Computed values

Calculations on SnNi₄Y [Cmmm, orthorhombic] with r²SCAN yield a lowest optical phonon at the zone centre (negative if imaginary) of 91.99 cm⁻¹.

With HSE06, we obtain for Ag3Te2 [P-3m1] a lowest optical phonon at the zone centre (negative if imaginary) of 63.97 cm⁻¹.

Calculations on Sc6YGaO12 [R-3] with HSE06 yield a lowest optical phonon at the zone centre (negative if imaginary) of 126.1 cm⁻¹.

Calculations on D022 Ni₃Ta [I4/mmm, tetragonal] ((100) in-plane biaxial strain of -1.2%) with PBEsol yield a lowest optical phonon at the zone centre (negative if imaginary) of 171.3 cm⁻¹.

Calculations on Au₂PtBa₃Sb₃ [R32, rhombohedral] with HSE06 yield a lowest optical phonon at the zone centre (negative if imaginary) of 49.53 cm⁻¹.

With r²SCAN, we obtain for HgZnTe₂ [P4̄m2, tetragonal] a lowest optical phonon at the zone centre (negative if imaginary) of 29.43 cm⁻¹, a mean lattice thermal conductivity at 300 K of 1.843 W/(m K), a lattice thermal conductivity along the c axis at 300 K of 1.432 W/(m K) and a mean lattice thermal conductivity at 300 K with a single isotope of each element of 1.859 W/(m K).

With PET-OMat-S (machine-learned potential), we obtain for MnCo3Ga4 [P4/mmm] (+3% uniaxial strain along [001]) (remark: doubtful: it relaxed to a cell whose proportions differ from the given one's by over 8%) a lowest optical phonon at the zone centre (negative if imaginary) of 76.65 cm⁻¹.

Calculations on C₅H₃ClN₂O₂ [P1, triclinic] (pressure: 6 GPa) with HSE06+D3(BJ) yield a lowest optical phonon at the zone centre (negative if imaginary) of 85.75 cm⁻¹.

Calculations on AlHf₄B₂Te [P6̄m2, hexagonal] with MACE-MPA-0 (machine-learned potential) yield a lowest optical phonon at the zone centre (negative if imaginary) of 59.28 cm⁻¹.

Calculations on Ti2Mo2N3 [C2/m] with PBEsol yield a lowest optical phonon at the zone centre (negative if imaginary) of 130.8 cm⁻¹, an electron-phonon coupling constant λ of 0.955 and an electrons' mean free path at 300 K of 2.135 nm.

Calculations on HfRu4Pt [F-43m] (on the lattice of HfCo4Pt) with r²SCAN yield a lowest optical phonon at the zone centre (negative if imaginary) of -108.8 cm⁻¹.

Calculations on In2Al2AsP3 [P3m1] with GFN1-xTB (tight binding) yield a lowest optical phonon at the zone centre (negative if imaginary) of 21.32 cm⁻¹.